Simulation summary

InGaZnO<sub>4</sub> with an amorphous structure, O atom (bonded to 1 In, 1 Ga and 1 Zn; 3.32 Å from the defect) at interstitial H (charge -1; as a hydroxyl; nearest metals Zn at 2.4 Å, Ga at 2.5 Å, Ga at 2.5 Å, In at 2.7 Å and Zn at 3.2 Å); HSE06 on r²SCAN geometries (remark: such values missed their lab check; a learned potential made the glass; metals trap two of the electrons, and in HSE06 such forms are almost never as stable as charge +1; includes a lasting rearrangement of the glass); electric quadrupole coupling constant C_Q of the O-17 nucleus 4.88 MHz